Calculated properties

wurtzite GaP (P63mc), (11-20) surface, 5.7 Å film by DFT-LDA => ionization energy 5.73 eV; vs measured: GaP (F-43m): ionisation energy = 6 eV (approximate)